Computed values

r²SCAN on HSE06 geometries gives lithium incorporated on the gallium sublattice in β-Ga$_2$O$_3$ in C2/m (charge 0, spin 1, on the Ga site with 4 O at a mean 1.84 Å, about C1 symmetry, nucleus: O with 3 Ga at 1.85 to 1.93 Å, 2.72 Å from the atom with the most spin) a ¹⁷O nuclear quadrupole coupling e²Qq/h of 5.65 MHz and a N↑ − N↓ in the atom's Voronoi cell of 0.056 electrons. DD-PBE0 on HSE06 geometries gives the carbon–gallium complex ($\mathrm{C_{Al}}$–$\mathrm{Ga_{Al}}$) in alpha-Al$_2$O$_3$ in R$\bar{3}$c (charge +3, spin 1, about C1 symmetry, nucleus: O with 4 Al at 1.87 to 2.07 Å, 2.44 Å from the atom with the most spin) (remark: the sign means little, as η is near 1) a ¹⁷O nuclear quadrupole coupling e²Qq/h of 0.90 MHz.